First-principles data

Within DFT (PBEsol), In$_{2}$BN$_{3}$ (space group Cmc2$_{1}$) is found to have a direction-averaged hole mass m$_{h}$ (harmonic mean) of 0.790 m₀ and a mixing energy relative to InN and BN in the P63mc structure of 206.4 meV/atom.